At the r2SCANh level, orthorhombic ZnCdCu2F8 (zinc cadmium copper fluoride) [Cccm] shows a magnetic moment of 0.2 μ_B/atom.
According to DFT-PBEsol, wurtzite InN (+3% isotropic strain within the (0001) plane) has an E(ε) − E(0) of 19.83 meV atom⁻¹ and a mean in-plane stress (negative in compression) of 6.871 GPa.